Compound	Symmetry	Case	Method	Remark	Result
Hf$_{2}$ZrCr$_{3}$N$_{6}$	P$\bar{6}$2m	-	LDA	doubtful: the average over energy may be far from the value at the Fermi level itself, and can even change the other way	density of states within about 0.4 eV of the Fermi level 0.600 states/eV per atom
CuZrF$_{6}$	P$\bar{3}$	-	AM05	doubtful: it includes the strain energy of another functional's geometry	energy relative to the R-3 order 51.16 meV/atom
H4MnO2Cl2	C2/m	-3% uniaxial strain along [001]	GGA-PBEsol	not the ground state; doubtful	mean electron mass 2.00 m_e
Pd$_{3}$In	Pm$\bar{3}$m	-	PBEsol+DMFT	-	theoretical band gap 0.0 eV
AuPbTeF	P4/nmm	in the AgPbTeF lattice	GGA-PBEsol	-	bulk modulus 60 GPa
HfV$_{3}$Mg$_{2}$C$_{2}$	P3m1	in the HfV$_{3}$Pb$_{2}$C$_{2}$ lattice	r²SCAN	-	mean distance to the nearest neighbour 2.320 Å; mean distance from the Mg site to its 12 nearest neighbours 3.126 Å
GdAgOS	P4/nmm	-	r²SCAN	-	elastic Debye temperature 290.3 K
LiHoO$_{2}$	R$\bar{3}$m	-	GGA-PBEsol	-	density 7.150 g/cm³; mean distance to the nearest neighbour 2.267 Å; lattice constant a 3.319 Å; lattice constant c 14.89 Å; mean distance from the Li site to its 6 nearest neighbours 2.316 Å
AgSbO$_{2}$	R$\bar{3}$m	-	AM05	-	volume 15 Å³/atom
CoPtNi2Si4	Pm	-1% uniaxial strain along [100]	PET-OMat-S (machine-learned potential)	-	energy relative to the unstrained cell 0.620 meV/atom; uniaxial stress, positive in tension -1.605 GPa
AuHg$_{2}$GaTe$_{4}$	I$\bar{4}$	-	PBEsol+D3(BJ)	doubtful: it includes the strain energy of another functional's geometry	energy of formation -0.1 eV/atom
Ni$_{2}$AgCu$_{5}$	C2/m	+2% equibiaxial strain in (010)	HSE	-	net moment 0.2 μB/atom